{"compound": "MoSi2(110) surface step SiI2OH(a) → SiIOH(a) + I(a) (tetragonal phase, Mo/Si-terminated)", "method": "harmonic transition-state theory on optB88-vdW//rev-vdW-DF2", "remark": "the same calculation in rev-vdW-DF2 missed its lab check on barriers", "200 °C forward rate constant, log10(k/s⁻¹)": 11.7, "300 °C forward rate constant, log10(k/s⁻¹)": 11.8, "400 °C forward rate constant, log10(k/s⁻¹)": 11.9, "base-10 logarithm of the per-site reverse rate constant in s⁻¹ at 300 °C and unit coverages": 12.6}
{"compound": "reaction Cu(iPr-amd)* → Cu(CH3CH(CH3)NC(CH3)NC(CH3)CH3)* + H* on Al/Cu-terminated θ-CuAl2(101)", "system": "iPr-amd: N,N'-diisopropylacetamidinate", "method": "harmonic transition-state theory on optB88-vdW//rev-vdW-DF2", "remark": "the same calculation in rev-vdW-DF2 missed its lab check on barriers", "200 °C forward rate constant, log10(k/s⁻¹)": 0.0, "300 °C forward rate constant, log10(k/s⁻¹)": 2.5, "400 °C forward rate constant, log10(k/s⁻¹)": 4.2, "base-10 logarithm of the per-site reverse rate constant in s⁻¹ at 300 °C and unit coverages": 5.0, "log10 of the reactive sticking probability at 300 °C": 0.0}
{"compound": "the reaction BH3* → BH2* + H* on Ir(111) precovered with 7.8 Cl per nm²", "system": "1.03 nm² cell", "method": "harmonic transition-state theory on rev-vdW-DF2", "remark": "this method missed its lab check on clean surfaces' barriers; the layer rearranges into a higher form than its reference, and a lower one may exist; the search may have missed a lower arrangement of the layer; the saddle is mainly another motion than the bond's breaking; further bonds break past the saddle", "200 °C forward rate constant, log10(k/s⁻¹)": 11.5, "300 °C forward rate constant, log10(k/s⁻¹)": 11.8, "400 °C forward rate constant, log10(k/s⁻¹)": 12.0}
{"compound": "the reaction TaCl5* → TaCl4* + Cl* on Al-terminated Al3Ta(110) precovered with 7.2 Cl per nm²", "system": "1.4 nm² cell", "method": "harmonic transition-state theory on optB88-vdW//rev-vdW-DF2", "remark": "the same calculation in rev-vdW-DF2 missed its lab check on clean surfaces' barriers; the surface itself rearranges; the layer rearranges into a lower form than its reference; the barrier may be far too high, as the path may not begin at the reactant's lowest pose; counts from the reactant's rearranged layer; may include a further rebuilding of the surface; DFT didn't follow the whole path; may be too fast, as any rise to the separated fragments isn't counted", "200 °C forward rate constant, log10(k/s⁻¹)": -1.6, "300 °C forward rate constant, log10(k/s⁻¹)": 0.8, "400 °C forward rate constant, log10(k/s⁻¹)": 2.4}